Task: estimate the hybrid DFT (HSE06) result for Li2O2 [C2/m].
Answer: ε∞ 2.54, real part of the refractive index 1.59, birefringence 0.257, reflectance in the transparent region below the gap 0.052 and αel 2.84 Å³ per formula unit

Task: estimate the DFT (r2SCAN) result for KSbO2 [C2/c, No. 15].
Answer: ε∞ 3.54, lattice contribution to the permittivity ε_latt 6.47, real part of the refractive index 1.88, birefringence 0.256, reflectance in the transparent region below the gap 0.094 and αel 8.25 Å³ per formula unit

Task: estimate the r2SCAN and r2SCAN+rVV10 result for SrCuTaS4 [P21/m, No. 11] (remark: has imaginary modes).
Answer: ε∞ 5.24, real part of the refractive index 2.29, birefringence 0.392, reflectance in the transparent region below the gap 0.154, αel 23.8 Å³ per formula unit and highest polar LO phonon frequency 471 1/cm

Q: What does r2SCAN+U and HSE06 give for CuFe2(P2O7)2 [P21/c, No. 14]?
A: The ε∞ is 2.96, the lattice contribution to the permittivity ε_latt is 4.34, the real part of the refractive index is 1.72, the birefringence is 0.016, the reflectance in the transparent region below the gap is 0.070 and the αel is 25.3 Å³ per formula unit.

Q: What does hybrid DFT (HSE06) give for KMgSb [P4/nmm, No. 129]?
A: The ε∞ is 6.67, the real part of the refractive index is 2.58, the birefringence is 0.358, the reflectance in the transparent region below the gap is 0.195 and the αel is 14.7 Å³ per formula unit.

Task: estimate the hybrid DFT (HSE06) result for MgBe2P2 [P-3m1, No. 164].
Answer: ε∞ 8.55, real part of the refractive index 2.92, birefringence 0.037, reflectance in the transparent region below the gap 0.240 and αel 12.2 Å³ per formula unit

Q: What does hybrid DFT (HSE06) give for sodium iodate [Pnma, No. 62]?
A: The ε∞ is 3.07, the real part of the refractive index is 1.75, the birefringence is 0.159, the reflectance in the transparent region below the gap is 0.075 and the αel is 7.20 Å³ per formula unit.
Experiment gives it a refractive index of 1.58 (orthorhombic, at 589 nm, least principal value).

Task: estimate the r2SCAN+U and HSE06 result for La3YFe4O12 [Pm, No. 6].
Answer: ε∞ 5.18, lattice contribution to the permittivity ε_latt 24.4, real part of the refractive index 2.28, birefringence 0.027, reflectance in the transparent region below the gap 0.152 and αel 33.4 Å³ per formula unit

Q: What does r2SCAN and r2SCAN+rVV10 give for K2AuSb [Cmcm]?
A: The ε∞ is 6.99, the lattice contribution to the permittivity ε_latt is 4.74, the real part of the refractive index is 2.64, the birefringence is 0.735, the reflectance in the transparent region below the gap is 0.203 and the αel is 20.9 Å³ per formula unit.

Q: What does DFT (r2SCAN) give for Zr2Pt2GaBi [I-42d, No. 122]?
A: The ε∞ is 17.7, the lattice contribution to the permittivity ε_latt is 4.23, the real part of the refractive index is 4.21, the birefringence is 0.011, the reflectance in the transparent region below the gap is 0.379 and the αel is 25.9 Å³ per formula unit.

Task: estimate the hybrid DFT (HSE06) result for Cu2C5NH4SCl [Pc, No. 7].
Answer: ε∞ 3.73, real part of the refractive index 1.93, birefringence 0.309, reflectance in the transparent region below the gap 0.101 and αel 19.7 Å³ per formula unit

Task: estimate the hybrid DFT (HSE06) result for Na2SrP4O12 [P4/nbm, No. 125].
Answer: ε∞ 2.41, real part of the refractive index 1.55, birefringence 0.041, reflectance in the transparent region below the gap 0.047 and αel 18.5 Å³ per formula unit